Task: estimate the r2SCAN+D3(BJ) result for NpOI (space group P4/nmm).
Answer: total magnetic moment per atom 1.33 μ_B/atom

Task: estimate the r²SCAN result for MnCu3Te4 (space group P-43m, No. 215).
Answer: total magnetic moment per atom 0.36 μ_B/atom

Task: estimate the r²SCAN result for BaRhTeO6 (space group P312, No. 149).
Answer: total magnetic moment per atom 0.11 μ_B/atom

Q: What does MGGAC give for VCo2PdN (space group P4/mmm)?
A: The total magnetic moment per atom is 0.89 μ_B/atom.

Q: What does PBEsol+U give for LiCrS2 (space group C2/m, No. 12) (under 1.5 GPa)?
A: The total magnetic moment per atom is 0.00 μ_B/atom.

Q: What does HSE give for Rh4NiCu5 (space group P3m1, No. 156) (under biaxial strain of +1% in the (0001) plane, other dimensions fixed)?
A: The total magnetic moment per atom is 0.21 μ_B/atom.

Task: estimate the r²SCAN result for Nb2Co4AlGa (space group P4/mmm) (P4/mmm order with 100% unlike pairs).
Answer: total magnetic moment per atom 0.50 μ_B/atom

Q: What does r²SCAN give for ScCr2Ge2 (space group I4/mmm, No. 139) (under biaxial strain of -1.5% in the (001) plane)?
A: The total magnetic moment per atom is 0.00 μ_B/atom.